| crystal | space group | case | method | remark | result |
|---|---|---|---|---|---|
| AuAl7F24 | P-1 | ISPIN = 1 | r²SCAN0 | - | cell volume per atom 10.8 Å³/atom |
| VW | Imma | (015) surface | r2SCAN | - | surface energy per unit area 3.47 J m-2 |
| LiAu2 | Cmcm | - | r2SCAN | - | B0 98 GPa |
| BaTi2O5 (001) | C2 | - | r2SCAN | - | E_ads(H2O) on a metal or metalloid ion -0.83 eV; E_ads(NH3) on a metal or metalloid ion -0.71 eV; E_ads(H2O) − E_ads(NH3) on a metal or metalloid ion -0.12 eV |
| Ag3VO4 (310) | P-43n | - | r2SCAN | perhaps lowered by a distortion | surface energy per unit area 0.56 J m-2 |
| WSb6O12 | R-3 | - | r2SCAN | - | ΔHf -1.50 eV per atom |
| HfMo3Cl10 | C2/m | - | r²SCAN+rVV10 | - | net magnetization 0.00 μ_B/atom |
| SrCr2O4 | Pmmn | - | r²SCAN+U | - | ρ 4.83 g/cm^3; energy relative to competing phases -82 meV/atom |
| W7O16 | Imm2 | - | r²SCAN+U | - | B0 196 GPa |
| Ba4SbTe2Br | I4/mmm | - | r²SCAN+rVV10 | - | cell volume per atom 42.4 Å³/atom |
| Nb2CoSi2 | C2/m | - | r2SCAN | - | B0 210 GPa |
| CaSn2Bi (101) | Cmcm | - | r²SCAN+rVV10 | - | work function φ 3.84 eV |
| Sr2Ca3Si2N6 (001) | C2/m | - | r2SCAN | - | surface energy per unit area 1.14 J m-2 |
| LiPt2Al | Fm-3m | - | r²SCAN+rVV10 | - | cell volume per atom 13.1 Å³/atom |
| Ba7SrPb6Ti2O24 | R3 | - | HSE06 | - | cell volume per atom 14.7 Å³/atom |
| TiTaO3N | P21/c | - | HSE06 | - | net magnetization 0.00 μ_B/atom |